DFT results

At the r2SCAN with HSE06 band edges level, an yttrium vacancy defect (Vac_Y) in NaYRuH6 in F-43m, cubic (in the growth that favours it most) (remark: further charges may be stable) shows a formation energy with Fermi level at valence band top (charge -3) of 13.86 eV.
At the r2SCAN+rVV10 with HSE06 band edges level, hydrogen in an interstitial position (H_i) in Cd4BeSe5 in I-4, tetragonal (in the growth that favours it most) shows a formation energy with Fermi level at valence band top (charge +1) of 0.68 eV and a formation energy with Fermi level at valence band top (charge -1) of 3.79 eV.